Calculations on Sc₃Sb₂S (P-3m1, #164) with r²SCAN yield a bulk modulus K of 78 GPa. With r²SCAN, we obtain for CaNiIn₄ (Cmcm, #63) a bulk modulus K of 62 GPa.